Q: What does r2SCAN+rVV10 give for a Cl atom (in BCl; bonded to B) of reacted BCl3 (split into BCl (on O) and 2 × Cl (on Zn)) on hydroxyl-covered wurtzite-type ZnO(0001) bearing 5.6 bridge-bonded OH groups per square nanometer (adsorbate coverage of 0.92 per nm²) (remark: the slab has an unscreened polarization field; other products may be lower)?
A: The length of the Cl–B bond is 1.79 Å and the height h above the top non-H atom of the adsorbate-free slab is 3.0 Å.

Task: estimate the r2SCAN+rVV10 result for a Cl atom (bonded to B, and to Hf of the surface) of intact adsorbed BCl3 on amorphous HfO2 with 6.7 OH per nm² (coverage 0.84 per nm²) (remark: one small patch, and a learned potential made the glass; a bond of the surface opens).
Answer: length of the Cl–B bond 1.97 Å, Cl–Hf(surf) bond length 2.83 Å and height h above the top non-H atom of the adsorbate-free slab -0.9 Å

Q: What does r2SCAN+rVV10 give for a Cl atom (bonded to B, and to Si of the surface) of intact adsorbed BCl3 on clean NiSi(010) (Pnma setting, b the shortest axis) (adsorbate coverage of 0.89 per nm²) (remark: the thin slab distorts; the surface is metastable, as it has a lower form; at best metastable, as a reacted form is lower)?
A: The length of the Cl–B bond is 2.05 Å, the Cl–Si(surf) bond length is 2.29 Å and the height h above the top non-H atom of the adsorbate-free slab is 2.0 Å.

Task: estimate the r2SCAN+rVV10 result for a Cl atom (bonded to B; accepting 2 H bonds from O) of intact adsorbed BCl3 on amorphous InGaZnO4 bearing 6.9 OH groups per square nanometer (adsorbate coverage of 0.86 per nm²) (remark: one small patch, and a learned potential made the glass; the surface is metastable, as it has a lower form; a bond of the surface opens).
Answer: length of the Cl–B bond 1.93 Å, shortest H-bond length H···A (accepted from O) 2.30 Å and height h above the top non-H atom of the adsorbate-free slab -0.4 Å